reduced-density amorphous InGaZnO₄ (ρ = 5.53 g cm⁻³), O atom (bonded to 3 In and 1 Ga at 1.88 to 2.44 Å), defect-free, quenched sample 1
functional: r2SCAN with semicore states
remark: such values missed their lab check; a learned potential made the glass
¹⁷O C_Q: 3.20 MHz